Calculated properties

Task: estimate the rev-vdW-DF2 result for the reaction Ni(CH3N(CH3)CH2C(CH3)O)(dmap)* → Ni(dmap)* + CH3N(CH3)CH2C(CH3)O* on Ni/Si-terminated NiSi(111) (dmap: 1-dimethylamino-2-propoxide) (remark: this method missed its lab check; the saddle has no imaginary mode on a rigid slab; the surface itself rearranges; further bonds break past the saddle).
Answer: activation barrier from the adsorbed reactant 0.38 eV

Task: estimate the RPBE//r2SCAN+rVV10 result for the reaction Ta(NMe2)5 → Ta(NMe2)4* + NMe2* (Ta(NMe2)5 = pentakis(dimethylamido)tantalum) on clean ruthenium (0001) surface (1.01 nm² of surface per supercell) (remark: not checked against measurements).
Answer: reaction energy (from the separated reactants to the adsorbed products) 1.52 eV

Q: What does r²SCAN give for [11̄00] symmetric tilt grain boundary with (112̄2) boundary plane in hcp Hf (remark: the boundary is a wide layer)?
A: The radius of the largest interstitial hole, to the nearest nucleus is 2.24 Å.

Q: What does ωB97M-V//ωB97X-D3(BJ) give for gaseous MoCl3(NH2) (name: amidotrichloromolybdenum)?
A: The Mo 4d share of the orbital emptied by vertical ionization is 59 %, the Cl 3p share of the orbital emptied by vertical ionization is 31 %, the N 2p share of the orbital emptied by vertical ionization is 7 % and the root-mean-square radius of the orbital emptied by vertical ionization is 1.7 Å.